Simulation summary

1. Heusler Co2HfSn (Fm-3m, no. 225): DFT-r2SCAN spin polarisation of the current, negative for the minority spin 100 %, lowest plasma frequency of any direction 3.33 eV, highest plasma frequency of any direction 3.33 eV, resistivity times mean free path 27.6 10⁻¹⁶ Ω m², resistivity times mean free path, along the best axis 27.6 10⁻¹⁶ Ω m², resistivity times mean free path, along the worst axis 27.6 10⁻¹⁶ Ω m²
2. (H3O)4HfNbF12 (P-1, no. 2): r2SCAN+rVV10 (remark: the magnetic order is undecided) largest atomic moment 0.46 μB, magnetisation 0.04 T, lead of parallel spins over the best other order 0.0 meV per magnetic atom
3. inverse trirutile Cr2WO6 (P4_2/mnm, no. 136): r2SCAN+U theoretical least direct gap 2.01 eV, theoretical band gap with spin-orbit coupling 1.76 eV
4. Al31Ge16BS16 (P2): r2SCANh net magnetic moment 0.0 μB per atom
5. Cs2Bi2O5 (P1, no. 1): DFT-HSE06 theoretical least direct gap 3.44 eV
6. ZrTi2 (P6/mmm, no. 191), (11-22) face: DFT-r2SCAN surface energy 1.9 J/m²
7. Nb3Ge2 (P4/mbm), interstitial Ni: DFT-r2SCAN binding energy of one added Ni atom -1.14 eV, volume that one added Ni atom takes up 10.7 Å³, change of the cell's net moment with one Ni atom added 0.00 μB
8. GdAl3 (P63/mmc): DFT-r2SCAN formation energy -0.5 eV per atom